compound & method & εs & experiment \\
\hline
strontiofluorite (SrF2) & r2SCAN & 7 & static permittivity = 6.45 (single crystal, 300 K, at 8.5 GHz) \\